First-principles data

PET-OMat-S (machine-learned potential) run on ordered Sc2Hf0.5Ti0.5Ir3 (C2/m, No. 12), +0.5% biaxial strain in the (100) plane (remark: without LO-TO splitting) finished: top optical phonon = 278 cm-1
DFT-LDA run on ordered CdSe0.5Te0.5 (I-42d, No. 122), at 2 GPa finished: lowest optical phonon at the zone centre (negative if imaginary) = 30.38 cm⁻¹